First-principles data

Al(CH3)2Cl adsorbed on Al-terminated θ-CuAl2(001) precovered with 3.8 (Cp) per nm², slab area 1.83 × 10⁻¹⁴ cm² per cell by r2SCAN+rVV10//rev-vdW-DF2 (remark: the same calculation in rev-vdW-DF2 missed its lab check on clean surfaces; the surface itself rearranges; an adsorbed state may be short-lived; the search may have missed a lower arrangement of the layer) -> adsorption energy, with more negative values meaning stronger binding -1.01 eV